DFT results

| Formula | Space group | System | Functional | Remark | ¹⁷O principal hyperfine coupling constant (smallest in magnitude) [MHz] | ¹⁷O HFC principal value A_ii (second largest in magnitude) [MHz] | ¹⁷O A-tensor eigenvalue of largest magnitude [MHz] | Core correction A_1c to the ¹⁷O Fermi-contact hyperfine coupling [MHz] |
|---|---|---|---|---|---|---|---|---|
| rock-salt MgO | - | Sc(Mg)-F(O) associate, charge 0, spin 1, about Cs symmetry, nucleus: O with 6 Mg at 2.10 to 2.13 Å, 4.56 Å from the atom with the most spin, mean of 2 alike | HSE | the ground state is unsure | -12.2 | -12.3 | -14.1 | 0.11 |
| monoclinic ZrO2 | P21/c | Os on Zr's site, charge -3, spin 1/2, about C1 symmetry, nucleus: O with 1 Os at 1.97 Å and 2 Zr at 2.00 to 2.12 Å, 1.97 Å from the atom with the most spin | HSE | this charge is never the stable one | 6.29 | 8.73 | -22.6 | 7.18 |
| alpha-Al2O3 | R-3c, rhombohedral | V(Al)-Hf(Al) associate, charge +2, spin 2, about C1 symmetry, nucleus: O with 4 Al at 1.87 to 1.98 Å, 4.84 Å from the atom with the most spin | HSE | the ground state is unsure | -1.49 | -1.63 | -19.2 | 4.80 |
| HfO2 | Pca2_1, orthorhombic | Ta(Hf)-Al(Hf) associate, charge +1, spin 1/2, about C1 symmetry, nucleus: O with 3 Hf at 2.02 to 2.22 Å, 2.68 Å from the atom with the most spin | HSE | the electron may be partly the host's own | -1.55 | -1.75 | -29.2 | 7.60 |
| quartz (SiO2) | P3_221, trigonal | Li(i)-Hf(Si) associate, charge 0, spin 1/2, about C2 symmetry, nucleus: O with 2 Si at 1.62 to 1.63 Å, 3.49 Å from the atom with the most spin, mean of 2 alike | HSE | this charge is never the stable one | -5.21 | -5.31 | -7.48 | 0.35 |
| HfSiO4 | I41/amd | Sc on Hf's site, charge 0, spin 1/2, about C1 symmetry, nucleus: O with 1 Si at 1.67 Å, 1 Hf at 2.16 Å and 1 Sc at 2.71 Å, with the most spin | HSE | a lower, rearranged state exists | 55.2 | 56.1 | -260 | 88.5 |
| B4 ZnO | - | S(O), charge +1, spin 1/2, about C1 symmetry, nucleus: O with 4 Zn at 1.96 to 1.98 Å, 3.24 Å from the atom with the most spin | HSE | this charge is never the stable one; not fully relaxed; probably depends on the cell's size; sensitive to the k-mesh; rough, as it's sensitive to the k-mesh | 3.05 | 3.18 | -13.7 | 4.81 |
| tetragonal SrTiO3 | I4/mcm, tetragonal | Zn(Ti), charge -1, spin 1/2, about C1 symmetry, nucleus: O with 1 Ti at 1.82 Å, 1 Zn at 2.05 Å and 4 Sr at 2.68 to 2.84 Å, 2.93 Å from the atom with the most spin, mean of 2 alike | HSE | this charge is never the stable one; some of the distortion may be the host's own | -0.94 | -0.98 | -6.57 | 1.45 |
| ordered Hf0.5Zr0.5O2 | Pc, monoclinic | La(Hf)-Ga(Hf) associate, polar orthorhombic phase, Hf and Zr in alternate (001) planes, charge -1, spin 1/2, about C1 symmetry, nucleus: O with 1 Ga at 1.93 Å, 1 O at 2.09 Å, 1 Zr at 2.13 Å and 1 La at 2.44 Å, 2.09 Å from the atom with the most spin | HSE | this charge is never the stable one | -3.66 | -4.14 | -218 | 61.6 |
| monoclinic Ga2O3 | - | Mg(Ga)-Fe(Ga) associate, charge +1, spin 3/2, on the Ga site with 6 O at a mean 2.00 Å and the Ga site with 6 O at a mean 2.00 Å, about C1 symmetry, nucleus: O with 1 Fe at 1.91 Å, 2 Ga at 1.91 to 2.07 Å and 1 Mg at 2.20 Å, 1.91 Å from the atom with the most spin | HSE | the ground state is unsure | 5.14 | -6.25 | -8.80 | -1.01 |
| quartz-type GeO2 | - | H(i)-Hf(Ge) associate, charge 0, spin 1/2, about C1 symmetry, nucleus: O with 2 Ge at 1.73 to 1.76 Å, 1.76 Å from the atom with the most spin | HSE | this charge is never the stable one | -21.9 | -22.6 | -49.6 | 6.86 |
| sinoite (Si2N2O) | - | O(N)-N(O) associate, charge -1, spin 1/2, about C1 symmetry, nucleus: O with 2 Si at 1.61 to 1.63 Å, 1.61 Å from the atom with the most spin | HSE | this charge is never the stable one | -20.8 | -22.0 | -65.4 | 11.4 |
| rutile (TiO2) | - | Co(Ti), charge -1, spin 2, about D2h symmetry, nucleus: O with 2 Ti at 1.90 Å and 1 Co at 2.01 Å, 2.01 Å from the atom with the most spin, mean of 4 alike | HSE | the ground state is unsure | -7.96 | -12.1 | -19.9 | 3.68 |
| hexagonal La2O3 | P-3m1 | Al on La's site next to Zr on La's site, charge 0, spin 1/2, about Cs symmetry, nucleus: O with 1 Al at 1.84 Å, 1 Zr at 2.20 Å and 2 La at 2.49 Å, 2.2 Å from the atom with the most spin | HSE | this charge is never the stable one | -6.95 | -7.13 | -10.7 | 0.23 |